beta-platinum diiodide(010), 12.8 Å slab by r²SCAN (remark: doubtful: it includes the strain energy of another functional's geometry) → surface energy 0.46 J/m2
Ag-Cu compound AgCu6 [#12], (001) surface plane, 17.2 Å slab by PBEsol → surface energy 2.00 J/m2
Ru-Pt compound RuPt [#187], (11-20) surface plane, 9.6 Å slab by r²SCAN → surface energy 2.47 J/m2
B1 lithium chloride(110), 3.6 Å slab by SevenNet-l3i5 (machine-learned potential) → surface energy 0.22 J/m2
MgSb2O6 (magnesium antimonate) [#136], (100) surface plane, 9.5 Å slab by r²SCAN → surface energy 1.51 J/m2
Ga2AlSbAs2 [Imm2], (010) surface, 18.8 Å film by PBE+D3(BJ) (remark: doubtful: it includes the strain energy of another functional's geometry) → surface energy 0.77 J/m2
sylvite (potassium chloride), (001) surface plane, 18.7 Å slab by r²SCAN (remark: doubtful: it includes the strain energy of another functional's geometry) → surface energy 0.15 J/m2; vs measured: surface energy 0.11 J/m² (single crystal, (001) face, 298 K, in air, cleavage)
PtAl2 (platinum dialuminide) [#140], (100) surface plane, 15.2 Å slab by PBE → surface energy 1.37 J/m2
geikielite (magnesium metatitanate) [#148], (11-20) surface plane, 10.2 Å slab by PBE → surface energy 1.23 J/m2
rutile iridium dioxide(100), 9.0 Å slab by SevenNet-0 (machine-learned potential) → surface energy 1.12 J/m2
GaAl2As3 [Imm2], (010) surface, 18.3 Å film by PBE → surface energy 0.73 J/m2
ScYN2 [P4/mmm], (110) surface, 11.7 Å film by PBE (remark: doubtful: it includes the strain energy of another functional's geometry) → surface energy 0.87 J/m2
CuPt-ordered InAlP2(11-20) [#160], 4.0 Å slab by CHGNet 0.3.0 (machine-learned potential) → surface energy 0.39 J/m2
CoAl (cobalt aluminide) [#166], (10-10) surface plane, 6.2 Å slab by PET-OMat-S (machine-learned potential) → surface energy 1.52 J/m2
SiO2 (silicon dioxide) [#33], (100) surface plane, 5.1 Å slab by Vashishta (force field) → surface energy 0.46 J/m2; vs measured: SiO2 (amorphous): mean surface energy 0.259 J/m² (296 K, heat of solution)
K2Au2GeSe4(010) [#70], 10.5 Å slab by PET-MAD-S 1.6 (machine-learned potential) → surface energy 0.23 J/m2
delafossite silver indium oxide(10-10), 4.8 Å slab by PBE → surface energy 1.36 J/m2
demicheleite-(I) (bismuth sulfide iodide) [#62], (010) surface plane, 8.3 Å slab by PBE (remark: doubtful: it includes the strain energy of another functional's geometry) → surface energy 0.32 J/m2
ZrGe (zirconium monogermanide) [#194], (10-10) surface plane, 6.6 Å slab by MACE-MPA-0 (machine-learned potential) → surface energy 1.14 J/m2
Pd2SiGe(010) [#26], 18.5 Å slab by PBE (remark: doubtful: it includes the strain energy of another functional's geometry) → surface energy 1.42 J/m2
WN (tungsten mononitride) [#186], (10-10) surface plane, 5.1 Å slab by PBE → surface energy 1.02 J/m2
chalcopyrite cadmium germanium arsenide(110) [#122], 16.8 Å slab by PET-OMat-S (machine-learned potential) → surface energy 0.44 J/m2
hafnium platinum silicide HfPtSi [#62], (010) surface plane, 7.7 Å slab by PBEsol → surface energy 2.57 J/m2
Ni2GeSi(010) [#11], 8.4 Å slab by PBEsol → surface energy 1.90 J/m2